Crystal & Space group & Method & Frequency of the lowest Γ-point optical mode (negative values denote imaginary frequencies) [cm-1] \\
\hline
Na2 Se4 Sn1 Zr1 & P2/m, #10 & PBEsol & 53.87 \\